Calculated properties

[a calculation of the electrons' pair interaction (RPA screening on LDA's bands, with Morel-Anderson retardation)] Zr2Co (space group I4/mcm): Coulomb pseudopotential μ* for a phonon energy of 25 meV = 0.12
[a calculation of the electrons' pair interaction (RPA screening on LDA's bands, with Morel-Anderson retardation)] ScAsS (space group P3m1, no. 156): Coulomb pseudopotential μ* for a phonon energy of 25 meV = 0.15